Calculated properties

## Rb2TiCl2I4 [C2/m]
r²SCAN results
remark: doubtful
hole mass (harmonic mean over directions): 1.230 m_e

## Ga4BNP4 [Cm]
GGA-PBEsol results
hole mass (harmonic mean over directions): 0.235 m_e

## GaAl3AsP2Sb [Amm2]
LAK results
remark: doubtful: the cell isn't fully relaxed
hole mass (harmonic mean over directions): 0.280 m_e
energy of mixing from GaAl3As3Sb and GaAl3P3Sb in the Amm2 structure: -2.112 meV/atom

## In4GaAlAs6 [P3m1]
r²SCAN results
remark: doubtful: the gap is so narrow that the bands may be inverted
hole mass (harmonic mean over directions): 0.074 m_e